DFT results

With LAK on r²SCAN geometries, we obtain for a Ga atom (bonded to 4 O and 1 H; to 4 O without the defect; 2.11 Å from the defect) at interstitial H (charge -1; as H on metal; nearest metals In at 2.0 Å, Ga at 2.1 Å, In at 2.2 Å, Ga at 2.6 Å and Ga at 3.0 Å) in amorphous multicomponent oxide with In, Ga and Zn cations in a mole ratio of 2:2:1 (remark: such values missed their lab check; a learned potential made the glass; usually not the lowest form at this charge) a nuclear quadrupole coupling constant C_Q of ⁷¹Ga of -15.8 MHz.
With HSE06 on r²SCAN geometries, we obtain for a Ga atom (bonded to 4 O; 3.26 Å from the defect) at interstitial H (charge -1; as a hydroxyl; nearest metals Zn at 2.4 Å, Zn at 2.5 Å, Zn at 2.7 Å, In at 3.2 Å and Ga at 3.3 Å) in low-density amorphous structure of InGaZnO$_{4}$ at 5.53 grams per cubic centimetre (remark: such values missed their lab check; a learned potential made the glass; it may ionize in a larger cell; metals trap two of the electrons, and in HSE06 such forms are almost never as stable as charge +1; includes a lasting rearrangement of the glass) a nuclear quadrupole coupling constant C_Q of ⁷¹Ga of -19.2 MHz.
With LAK on r²SCAN geometries, we obtain for a Ga atom (bonded to 5 O at 1.83 to 2.16 Å) in am-Ga$_{2}$O$_{3}$ (defect-free, quenched sample 4) (remark: such values missed their lab check; a learned potential made the glass) a nuclear quadrupole coupling constant C_Q of ⁷¹Ga of -20.8 MHz.
Calculations on a Ga atom (bonded to 4 O at 1.82 to 1.90 Å) in amorphous multicomponent oxide with In, Ga and Zn cations in a mole ratio of 4:2:3 (defect-free, quenched sample 6) with r²SCAN (remark: such values missed their lab check; a learned potential made the glass; the sign means little, as η is near 1) yield a nuclear quadrupole coupling constant C_Q of ⁷¹Ga of -12.5 MHz and an EFG asymmetry parameter η of 0.91.
Calculations on a Ga atom (bonded to 4 O at 1.80 to 1.90 Å) in amorphous multicomponent oxide with In, Ga and Zn cations in a mole ratio of 2:1:1 (defect-free, quenched sample 3) with HSE06 on r²SCAN geometries (remark: such values missed their lab check; a learned potential made the glass) yield a nuclear quadrupole coupling constant C_Q of ⁷¹Ga of 17.8 MHz.
Calculations on a Ga atom (bonded to 4 O; 3.66 Å from the defect) at an O vacancy (charge 0; the missing O was bonded to 2 Ga and 1 Zn; nearest metals Ga at 1.6 Å, Ga at 1.8 Å, Zn at 2.5 Å, Ga at 3.0 Å and Ga at 3.3 Å) in amorphous Ga-Zn oxide (Ga:Zn = 5:1) with LAK on r²SCAN geometries (remark: such values missed their lab check; a learned potential made the glass) yield a nuclear quadrupole coupling constant C_Q of ⁷¹Ga of 11.9 MHz.
Calculations on a Ga atom (bonded to 4 O; 3.05 Å from the defect) at an O vacancy holding one H (charge -1; as H on metal; the missing O was bonded to 1 Ga and 3 Zn; nearest metals Zn at 1.5 Å, Zn at 1.6 Å, Zn at 1.8 Å, Zn at 2.0 Å and Zn at 3.3 Å) in non-crystalline Ga-Zn oxide of metal composition Ga:Zn = 1:2 with r²SCAN (remark: such values missed their lab check; a learned potential made the glass; metals trap two of the electrons, and in HSE06 such forms are almost never as stable as charge +1) yield a nuclear quadrupole coupling constant C_Q of ⁷¹Ga of 17.5 MHz and an EFG asymmetry parameter η of 0.68.
With LAK on r²SCAN geometries, we obtain for a Ga atom (bonded to 4 O; 3.84 Å from the defect) at an O vacancy (charge 0; the missing O was bonded to 1 In and 2 Ga; nearest metals Ga at 1.7 Å, Ga at 1.7 Å, In at 2.5 Å, In at 2.9 Å and Ga at 3.2 Å) in non-crystalline In-Ga oxide of metal composition In:Ga = 1:1 (remark: such values missed their lab check; a learned potential made the glass) a nuclear quadrupole coupling constant C_Q of ⁷¹Ga of -8.7 MHz.
Calculations on a Ga atom (bonded to 6 O; 3.60 Å from the defect) at interstitial H (charge -1; as H on metal; nearest metals Ga at 1.7 Å, In at 2.0 Å, Ga at 3.1 Å, Ga at 3.2 Å and Ga at 3.2 Å) in non-crystalline In-Ga oxide of metal composition In:Ga = 1:5 with LAK on r²SCAN geometries (remark: such values missed their lab check; a learned potential made the glass; usually not the lowest form at this charge; includes a lasting rearrangement of the glass) yield a nuclear quadrupole coupling constant C_Q of ⁷¹Ga of 11.3 MHz.
Calculations on a Ga atom (bonded to 4 O at 1.81 to 1.89 Å) (the 2nd highest in coupling of 3 such) in non-crystalline In-Ga oxide of metal composition In:Ga = 1:2 (defect-free, quenched sample 2) with HSE06 on r²SCAN geometries (remark: such values missed their lab check; a learned potential made the glass) yield a nuclear quadrupole coupling constant C_Q of ⁷¹Ga of -15.9 MHz.
With LAK on r²SCAN geometries, we obtain for a Ga atom (bonded to 4 O; 2.47 Å from the defect) at interstitial H (charge -1; as a hydroxyl; nearest metals Zn at 2.3 Å, Zn at 2.4 Å, Ga at 2.5 Å, In at 2.7 Å and In at 3.0 Å) in amorphous multicomponent oxide with In, Ga and Zn cations in a mole ratio of 1:2:1 (remark: such values missed their lab check; a learned potential made the glass; metals trap two of the electrons, and in HSE06 such forms are almost never as stable as charge +1) a nuclear quadrupole coupling constant C_Q of ⁷¹Ga of -13.9 MHz.